Computed values

crystal	system	theory	remark	binding energy E_b referenced to an isolated H atom, positive for a bound state, with the defect charge unchanged at +1 [eV]	energy released on binding a free H atom, with the Fermi level at the valence-band maximum of amorphous InGaZnO4 [eV]	energy required to remove the H atom to a free atom, with the Fermi level at midgap of amorphous InGaZnO4 [eV]	E_bind of H (isolated-atom reference, positive = stable against loss of the atom), E_F at the amorphous InGaZnO4 CBM [eV]
near-interface Sn_Ga plus H in an a-HfO2/a-InGaZnO4 stack	1.2 Å into the amorphous InGaZnO4 from interface 1	r2SCAN	one site in one model; includes a wider rearrangement of the stack; an unsure charge correction; not checked against measurements	1.36	4.71	3.95	3.20